DFT results

Sn8RhRu3 (#89)
functional: PBEsol
longitudinal sound speed in the polycrystalline material: 4.780 km/s
vt (polycrystal): 2.616 km/s
Debye temperature ΘD from the average sound velocity: 324.0 K

Al2GaInSb3As (#8)
functional: PET-OMat-S (machine-learned potential)
longitudinal sound speed in the polycrystalline material: 4.223 km/s
vt (polycrystal): 2.391 km/s
Debye temperature ΘD from the average sound velocity: 255.1 K

tolovkite (IrSbS)
functional: PET-OMAD-S (machine-learned potential)
longitudinal sound speed in the polycrystalline material: 5.019 km/s
vt (polycrystal): 2.876 km/s
Debye temperature ΘD from the average sound velocity: 361.4 K

Ru2VZr (#225)
functional: MACE-MPA-0 (machine-learned potential)
longitudinal sound speed in the polycrystalline material: 5.016 km/s
vt (polycrystal): 2.183 km/s
Debye temperature ΘD from the average sound velocity: 293.2 K

K2Li4BiAs (Pmm2)
functional: PBEsol+D3(BJ)
longitudinal sound speed in the polycrystalline material: 3.393 km/s
vt (polycrystal): 2.019 km/s
Debye temperature ΘD from the average sound velocity: 232.0 K

Ta2NbV3 (R-3m)
functional: HSE06
longitudinal sound speed in the polycrystalline material: 5.131 km/s
vt (polycrystal): 2.164 km/s
Debye temperature ΘD from the average sound velocity: 291.3 K

MnSb2 (#140)
functional: PBEsol
longitudinal sound speed in the polycrystalline material: 3.663 km/s
vt (polycrystal): 1.936 km/s
Debye temperature ΘD from the average sound velocity: 238.5 K

Al5P3As2 (Imm2)
functional: PBEsol
longitudinal sound speed in the polycrystalline material: 6.867 km/s
vt (polycrystal): 3.837 km/s
Debye temperature ΘD from the average sound velocity: 458.2 K

GaAl3Ru4 (#229)
functional: PBEsol
longitudinal sound speed in the polycrystalline material: 6.550 km/s
vt (polycrystal): 3.598 km/s
Debye temperature ΘD from the average sound velocity: 505.1 K

AlCuAuZr (#216)
functional: MACE-MPA-0 (machine-learned potential)
longitudinal sound speed in the polycrystalline material: 4.351 km/s
vt (polycrystal): 1.920 km/s
Debye temperature ΘD from the average sound velocity: 251.7 K

BaKP (#216)
functional: PET-OMat-S (machine-learned potential)
longitudinal sound speed in the polycrystalline material: 3.381 km/s
vt (polycrystal): 1.731 km/s
Debye temperature ΘD from the average sound velocity: 172.1 K

Ge4S5O3 (#1)
functional: HSE06
longitudinal sound speed in the polycrystalline material: 3.788 km/s
vt (polycrystal): 2.415 km/s
Debye temperature ΘD from the average sound velocity: 284.5 K

AlInZn3Se3S3 (#1)
functional: PBEsol
longitudinal sound speed in the polycrystalline material: 4.143 km/s
vt (polycrystal): 2.297 km/s
Debye temperature ΘD from the average sound velocity: 269.3 K

CuAg3 (Pm-3m)
functional: EAM (force field)
longitudinal sound speed in the polycrystalline material: 4.114 km/s
vt (polycrystal): 1.953 km/s
Debye temperature ΘD from the average sound velocity: 259.5 K

MoV (#221), 1 + 1 superlattice
functional: PBEsol
longitudinal sound speed in the polycrystalline material: 6.287 km/s
vt (polycrystal): 2.946 km/s
Debye temperature ΘD from the average sound velocity: 409.8 K

Ba2Mg2CuAg (Imma)
functional: PBEsol
longitudinal sound speed in the polycrystalline material: 2.706 km/s
vt (polycrystal): 1.412 km/s
Debye temperature ΘD from the average sound velocity: 152.7 K